compound & space group & theory & volume-specific absorption cross-section σ_abs/V of a small sphere in H₂O (400–700 nm) [μm²/μm³] & volume-specific absorption cross-section σ_abs/V of a small sphere in H₂O (700–1350 nm) [μm²/μm³] \\
\hline
TaNiRuZn & I-4m2 & r2SCAN & 10 & 4.3 \\
Sc3Cu4Ge2 & P-62m & r2SCAN & 16 & 6.4 \\
Y3Ir2Cu2Si4 & Immm & r2SCAN & 18 & 7.4 \\
Rh5Zn4Si & P4/mmm & r2SCAN & 18 & 6.9 \\